compound; symmetry; case; method; result; lab value
P (phosphorus); Amm2; -; r2SCAN+D3(BJ); "lattice constant a 3.247 Å; unit-cell parameter b 9.947 Å; unit-cell parameter c 7.864 Å"; -
CoGe2; C2/m; -; DFT (r2SCAN); "lattice constant a 8.319 Å; unit-cell parameter b 3.394 Å; unit-cell parameter c 7.017 Å; mass per unit volume 7.923 g/cm3; average distance from each atom to its closest neighbor 2.394 Å; β angle of the conventional unit cell 120.2 °"; CoGe2 (face-centered orthorhombic): density = 7.5 g/cm³
ordered In0.375Ga0.375Al0.25P; Pm; Hg-on-Ga substitution (HgGa) (site 1 of 3), 1/6 substitution; DFT (r2SCAN); "lattice constant a 6.949 Å; unit-cell parameter b 3.988 Å; unit-cell parameter c 13.26 Å; mean distance between the dopant and its 4 nearest neighbours 2.513 Å; relative variation of the volume per atom 1.198 %"; -
Ti6NO; P-31c; -; DFT (r2SCAN); "lattice constant a 5.152 Å; unit-cell parameter c 9.465 Å; mass per unit volume 4.842 g/cm3; average distance from each atom to its closest neighbor 2.091 Å; shortest interatomic distance d_min 2.089 Å"; -
Sc2IrCu; P4/mmm; -; DFT (r2SCAN); "lattice constant a 4.593 Å; unit-cell parameter c 3.169 Å"; -
Rh2PtAl; I-4m2; Pb-on-Al substitution (PbAl), 1/8 substitution; DFT (r2SCAN); "lattice constant a 3.888 Å; unit-cell parameter c 7.594 Å; mean distance between the dopant and its 12 nearest neighbours 2.815 Å; relative variation of the volume per atom 2.037 %"; -
ordered Cd0.5Zn0.5S0.75Te0.25; P3m1; -; DFT (r2SCAN); "lattice constant a 4.115 Å; unit-cell parameter c 13.46 Å; mass per unit volume 4.873 g/cm3; average distance from each atom to its closest neighbor 2.427 Å; mean interatomic distance between tellurium and its 4 nearest neighbouring atoms 2.643 Å"; -
Ba2Pt5Au5; Pmmm; -; DFT (r2SCAN); "lattice constant a 4.478 Å; unit-cell parameter b 5.620 Å; unit-cell parameter c 9.826 Å"; -
Cu2ZnGaTe4; I-42m; In substituting for Zn, 1 in 4; DFT (r2SCAN); "lattice constant a 6.007 Å; unit-cell parameter c 12.15 Å; mean distance between the dopant and its 4 nearest neighbours 2.799 Å; relative variation of the volume per atom 1.648 %"; -
tetradymite Bi2Te2S; -; P-on-Te substitution (PTe), 1/14 substitution; r2SCAN+D3(BJ); "lattice constant a 4.233 Å; unit-cell parameter c 30.11 Å; mean distance between the dopant and its 3 nearest neighbours 2.696 Å; relative variation of the volume per atom -2.169 %"; -
Pd5Al3; Pbam; Au-on-Pd substitution (AuPd) (next to 5 Al and 7 Pd), 1/20 substitution; DFT (r2SCAN); "lattice constant a 5.381 Å; unit-cell parameter b 10.55 Å; unit-cell parameter c 4.056 Å; mean distance between the dopant and its 12 nearest neighbours 2.779 Å; relative variation of the volume per atom 0.676 %"; -
Sr2TeH2; I4/mmm; I-on-Te substitution (ITe), 1/9 substitution; DFT (r2SCAN); "lattice constant a 4.176 Å; unit-cell parameter c 13.06 Å; mean distance between the dopant and its 8 nearest neighbours 3.578 Å; relative variation of the volume per atom 0.521 %"; -